First-principles data

When trigonal K₂Hg₂AsSb(112̄0) (space group P3m1) (9.3 Å thick film) is calculated with r²SCAN, the ionisation energy is 4.04 eV.

We ran GGA-PBEsol on a neutral Hf vacancy (next to 2 S and 4 Se) in a sheet of HfSSe (36-atom cell) and found that its ionisation energy is 5.90 eV.

When monoclinic Cs₂CdAsH(010) (space group P2₁/m) (4.5 Å thick film) is calculated with r²SCAN, the ionisation energy is 2.86 eV.

We ran optB88-vdW on gamma-TaNO(001) (6.4 Å thick film) and found that its ionisation energy is 6.10 eV.

We ran r2SCAN+D3(BJ)-ATM on tetragonal BaMgBiF(100) (space group P4/nmm) (11.6 Å thick film) and found that its ionisation energy is 3.37 eV.

We ran r2SCAN+D3(BJ)+SOC on a two-dimensional (2D) nanosheet of monoclinic Sb₂AsS₂ (space group C2/m) (3L) and found that its ionisation energy is 4.51 eV.

When the (100) surface of BeZn2SSe2 (space group Imm2) (3.8 Å film) is calculated with HLE17, the ionisation energy is 7.34 eV.

We ran SOGGA on orthorhombic UCdO₄(010) (space group Cmmm) (14.1 Å thick film) and found that its ionisation energy is 6.63 eV.